DFT results

Task: estimate the PBEsol result for a neutral P vacancy in InAl3N3P in Pm (32-atom cell, from the pure elements).
Answer: formation energy E_f 2.5 eV

Q: What does r²SCAN give for a neutral Sb-on-Sc antisite in ScAg2Sb in P4/mmm (32-atom cell, from the pure elements)?
A: The formation energy E_f is 3.6 eV.

Q: What does r²SCAN give for a neutral cadmium vacancy in Ti₂CdC in P6₃/mmc, No. 194 (32-atom cell, μ_i = μ_i(pure element))?
A: The formation energy E_f is 1.9 eV.

Q: What does HSE06 give for a neutral silver vacancy in MoPt₂Ag in P4/mmm, No. 123 (32-atom cell, μ_i = μ_i(pure element)) (remark: doubtful: it includes the strain energy of another functional's geometry)?
A: The formation energy E_f is 1.3 eV.